Calculated properties

With r²SCAN+D3(BJ), we obtain for the (100) surface plane of tetragonal CaPd₂PAs (space group I4mm, #107) (thickness t = 4.2 Å) an electronic density of states near the Fermi level (within about 0.2 eV) of 0.313 states/eV per atom.
With DFT-PBEsol, we obtain for a neutral Au-on-Si antisite in tetragonal YAu₂Al₄Si (space group P4/nmm, #129) (calculated in a cell of 32 atoms) an electronic density of states near the Fermi level (within about 0.4 eV) of 0.265 states/eV per atom.
Calculations on orthorhombic Mg₄MnNi₇ (space group Cmm2, #35) (short dopant–dopant distance) with DFT (r2SCAN) yield a shortest Mn···Mn pair distance d_min of 2.554 angstrom.
Calculations on a Se atom occupying a Br lattice site (next to 1 Ca and 2 Pb) in a sheet of Ca₂PbBr₆ (1/18 substitution) with r²SCAN+rVV10 yield a total spin moment per cell of 1 μB and a max. atomic spin moment ms of 0.520 μB.